A (10$\bar{1}$0)-oriented surface of RbFeMo$_{2}$O$_{8}$ [#164] (4.9 Å thick film) was studied in DFT (LDA), where its average nearest-neighbour interatomic distance equals 1.780 Å, its extent of the slab's atomic coordinates along the surface normal equals 3.142 Å and its separation of the closest pair of atoms equals 1.653 Å.
Within DFT-PBEsol, the (110) surface of LaBi2 [Cmce] (6.9 Å film) is found to have a workfunction of 3.71 eV.
Within DFT (r2SCAN), a Li-for-Mg substitution (LiMg) in MgAl$_{2}$TiO$_{6}$ [#164] (1 in every 4 substituted) (remark: doubtful: it includes the strain energy of another functional's geometry) is found to have a substitutional energy of 4.48 eV.
Within DFT-PBEsol, In$_{2}$AlGaO$_{6}$ [#8] is found to have a m$_{e}$* of 0.22 mₑ.